Calculated properties

formula	method	temperature derivative of the valence band maximum energy at 300 K without thermal expansion [meV/K]	VBM ZPR (fixed lattice) [meV]	electron–phonon renormalisation of the valence band maximum at 300 K with fixed lattice parameters [meV]
enargite-type Cu₃PSe₄	r²SCAN	-0.09	1	-25